Computed values

Compound  Case  Method  Remark  Co 2p3/2 binding energy (referenced to the Fermi level, calibrated to one measured line) [eV]
clean Co(0001)  surface Co atom (bonded to 9 Co, and to Zn of the adsorbate; level with the adsorbate-free surface's top heavy atom; one of 3 alike) beside the adsorbed product of the step ZnEt2 → ZnEt* + Et*, θ = 1.19 nm⁻²  r²SCAN ΔSCF on r²SCAN+rVV10 geometries  its lab check passed, but had no case like this; its calibration, in a metal, may not carry over; the product may have lower forms; about the mean of a spin-split line  778.38